Simulation summary

At the DFT-r2SCAN level, Sn$_2$In$_2$La$_5$ (No. 64) shows a plasma energy of 1.69 eV, a √⟨v_F²⟩ of 2.02 ×10⁵ m/s, a ρλ of 38.3 ×10⁻¹⁶ Ω m², a lowest Drude plasma frequency of 1.52 eV, a Drude plasma energy (maximum over directions) of 1.91 eV and a product of bulk resistivity and mean free path (ρ$_{0λ}$) along the optimal axis of 29.6 ×10⁻¹⁶ Ω m².

According to DFT-HSE06, Al$_2$Ca$_4$Si$_2$O$_{11}$ (No. 5) has a calculated direct band gap of 6.57 eV and a calculated band gap including spin-orbit coupling of 6.57 eV.

According to r2SCAN + SOC, GdKCs$_2$At$_6$ (No. 225) has a spin magnetisation of 0.15 T.

At the DFT-r2SCAN level, Ca2Pd3Al5 (Ibam) shows a mean Bader basin volume V$_{Bader}$ of Ca of 13.8 Å^3, a mean Bader basin volume V$_{Bader}$ of Pd of 31.0 Å^3 and a mean Bader basin volume V$_{Bader}$ of Al of 13.6 Å^3.